DFT results

According to r2SCAN on HSE06 geometries, Al on Si's site next to C on Si's site in alpha-quartz SiO2 (space group P3221) (charge +1, spin 1, about C1 symmetry, nucleus: O with 1 Si at 1.66 Å, with the most spin) has a quadrupole coupling eQVzz/h of ¹⁷O of -15.3 MHz and a net spin on the atom (in its Voronoi cell) of 0.902 electrons.